According to DFT-PBE, a 3C-SiC(110) slab in F-43m (H-passivated thin film, t = 15.5 Å) has a surface formation energy with respect to the bulk and H$_{2}$ molecules of -0.091 J/m2.

At the rVV10 level, an α-Sn(110) slab in Fd-3m (H-passivated thin film, t = 7.0 Å) (remark: doubtful: it includes the strain energy of another functional's geometry) shows a surface formation energy with respect to the bulk and H$_{2}$ molecules of 0.641 J/m2.

According to PBE+D3(BJ), the (110) surface of C in Fd-3m (5.0 Å film, hydrogen-capped) (remark: doubtful: it includes the strain energy of another functional's geometry) has a surface formation energy with respect to the bulk and H$_{2}$ molecules of -0.607 J/m2.

At the DFT-PBE level, a SnSiGe(010) slab in Cm (H-passivated thin film, t = 8.4 Å) shows a surface formation energy with respect to the bulk and H$_{2}$ molecules of 0.272 J/m2.

According to MS2, an α-Ge(001) slab (H-passivated thin film, t = 7.1 Å) (remark: doubtful: it includes the strain energy of another functional's geometry) has a surface formation energy with respect to the bulk and H$_{2}$ molecules of 0.576 J/m2.

According to DFT (LDA), a diamond cubic Si(001) slab (H-passivated thin film, t = 12.3 Å) has a surface formation energy with respect to the bulk and H$_{2}$ molecules of 0.354 J/m2.

At the DFT-PBE level, a zinc blende SiGe(110) slab (H-passivated thin film, t = 5.9 Å) shows a surface formation energy with respect to the bulk and H$_{2}$ molecules of 0.230 J/m2.

At the DFT-r2SCAN level, the (11-20) surface of Ge3Si in P3m1 (10.0 Å film, hydrogen-capped) (remark: doubtful: it includes the strain energy of another functional's geometry) shows a surface formation energy with respect to the bulk and H$_{2}$ molecules of 0.303 J/m2.

At the DFT-PBE level, a GeSi$_{5}$(11-20) slab in P3m1 (H-passivated thin film, t = 5.9 Å) shows a surface formation energy with respect to the bulk and H$_{2}$ molecules of 0.152 J/m2.

According to PET-OMat-S (machine-learned potential), a SiSn(100) slab in Imm2 (H-passivated thin film, t = 6.3 Å) has a surface formation energy with respect to the bulk and H$_{2}$ molecules of 0.144 J/m2.

At the MACE-MPA-0 (machine-learned potential) level, the (11-20) surface of Si3GeSn2 in P3m1 (4.2 Å film, hydrogen-capped) shows a surface formation energy with respect to the bulk and H$_{2}$ molecules of 0.133 J/m2.

According to PET-OMAD-S (machine-learned potential), the (110) surface of Sn2GeSi in C2/m (18.3 Å film, hydrogen-capped) has a surface formation energy with respect to the bulk and H$_{2}$ molecules of 0.445 J/m2.

At the DFT-PBEsol level, a Si$_{2}$GeSn(11-20) slab in P3m1 (H-passivated thin film, t = 6.1 Å) shows a surface formation energy with respect to the bulk and H$_{2}$ molecules of 0.231 J/m2.

At the PET-OMAD-S (machine-learned potential) level, a zinc blende SnGe(110) slab (H-passivated thin film, t = 6.5 Å) shows a surface formation energy with respect to the bulk and H$_{2}$ molecules of 0.415 J/m2.

At the DFT-PBE level, a SnGeSi$_{4}$(11-20) slab in P3m1 (H-passivated thin film, t = 8.1 Å) shows a surface formation energy with respect to the bulk and H$_{2}$ molecules of 0.114 J/m2.

According to DFT-PBEsol, a SnGe$_{3}$(11-20) slab in P3m1 (H-passivated thin film, t = 8.3 Å) has a surface formation energy with respect to the bulk and H$_{2}$ molecules of 0.347 J/m2.

According to DFT-PBEsol, a GeSi$_{3}$(11-20) slab in R3m (H-passivated thin film, t = 7.8 Å) (remark: doubtful: it includes the strain energy of another functional's geometry) has a surface formation energy with respect to the bulk and H$_{2}$ molecules of 0.206 J/m2.

According to PET-OMat-S (machine-learned potential), the (11-20) surface of SnSiGe2 in R3m (6.2 Å film, hydrogen-capped) has a surface formation energy with respect to the bulk and H$_{2}$ molecules of 0.164 J/m2.

According to MACE-MPA-0 (machine-learned potential), a zinc blende SnC(110) slab in F-43m (H-passivated thin film, t = 8.9 Å) has a surface formation energy with respect to the bulk and H$_{2}$ molecules of -0.625 J/m2.

At the DFT-r2SCAN level, the (11-20) surface of SnSi2Ge3 in P3m1 (6.1 Å film, hydrogen-capped) (remark: doubtful: it includes the strain energy of another functional's geometry) shows a surface formation energy with respect to the bulk and H$_{2}$ molecules of 0.210 J/m2.

At the PET-OMAD-S (machine-learned potential) level, a SnSi$_{2}$(110) slab in Imma (H-passivated thin film, t = 9.7 Å) shows a surface formation energy with respect to the bulk and H$_{2}$ molecules of 0.180 J/m2.

At the DFT (LDA) level, a Ge$_{4}$Si(100) slab in C2/m (H-passivated thin film, t = 11.5 Å) (remark: doubtful: it includes the strain energy of another functional's geometry) shows a surface formation energy with respect to the bulk and H$_{2}$ molecules of 0.178 J/m2.

At the DFT-PBE level, a SiGe$_{5}$(100) slab in I-4m2 (H-passivated thin film, t = 4.0 Å) (remark: doubtful: it includes the strain energy of another functional's geometry) shows a surface formation energy with respect to the bulk and H$_{2}$ molecules of 0.309 J/m2.

At the PBE+D3(BJ) level, a SnGe$_{5}$(010) slab in Imm2 (H-passivated thin film, t = 6.2 Å) (remark: doubtful: it includes the strain energy of another functional's geometry) shows a surface formation energy with respect to the bulk and H$_{2}$ molecules of 0.502 J/m2.